Simulation summary

formula & symmetry & case & theory & remark & result \\
\hline
LaCu7O12 & Im-3 & neutral O interstitial, 40-atom cell, from the pure elements & r2SCAN & - & defect formation enthalpy ΔHf 2.63 eV \\
trigonal InGa₅P₃As₃ & P3m1 & Zn-for-In substitution (ZnIn), 1 in 4 & MACE-MPA-0 (machine-learned potential) & - & substitution energy -0.29 eV \\
cubic V₃P & Pm3̄n & Cl-for-P substitution (Cl_P), 1 in 8 & HISS & - & density of states within about 0.4 eV of the Fermi energy 0.285 states/eV per atom \\
monoclinic InSnI₃ & C2/m & (110) face, 12.9 Å film & SOGGA & doubtful: it includes the strain energy of another functional's geometry & γ_surf 0.14 J/m² \\
cubic CaLaPdCu & F4̄3m & - & r2SCAN & - & cell parameter a 7.182 Å \\
tetragonal La₁₀Ag₈ZnCu & I4/mmm & - & PBEsol & - & calculated Eg 0.00 eV \\
YPt2B2C & I4/mmm & neutral C interstitial, 30-atom cell, from the pure elements & SCAN & doubtful: it includes the strain energy of another functional's geometry & defect formation enthalpy ΔHf 2.74 eV \\
Mn5Si3-type Y₅Si₃ & - & Zr-for-Y substitution (ZrY) (8-fold site), 1 in 20 & PBEsol & - & substitution energy 0.13 eV \\
SrCuGe & P-6m2 & (11-20) surface, 12.5 Å film & r2SCAN+D3(BJ)+SOC & - & work function Φ 3.51 eV \\
rhombohedral Pd₃Se₂ & R32 & (0001) face, 7.8 Å film & PBEsol & - & density of states within about 0.2 eV of the Fermi energy 0.961 states/eV per atom \\
monoclinic Zr₃GeSi & C2/m & neutral Zr vacancy defect (VZr) (next to 4 Ge and 2 Si), 30-atom cell & PBEsol & - & density of states within about 0.4 eV of the Fermi energy 0.707 states/eV per atom \\
tetragonal Mg₅Ta₄ & I4/mmm & - & r2SCAN & - & heat of formation 0.18 eV per atom \\
monoclinic CsKSc₂Te₄ & C2/m & - & BLYP & doubtful & electron effective mass m* 0.75 m_0 \\
tetragonal Ca₅Ag & P4/mmm & (101) face, 11.0 Å film & PBEsol & - & density of states within about 0.2 eV of the Fermi energy 1.299 states/eV per atom \\
monoclinic Hf₄NbMoC₄N₂ & C2 & - & r2SCAN+SOC & doubtful: it includes the strain energy of another functional's geometry & Hf₄NbMoN₆–Hf₄NbMoC₆ mixing energy (Amm2 endmembers as reference) -4.245 meV per atom \\
cubic NaSrAs & F4̄3m & (110) face, 7.6 Å film & SOGGA & - & ionization potential (IP) 3.58 eV \\